We ran r²SCAN on W3Si5Ge (No. 5) and found that its mean distance from Si to its 10 nearest neighbours is 2.629 Å and its mean distance from Ge to its 10 nearest neighbours is 2.643 Å.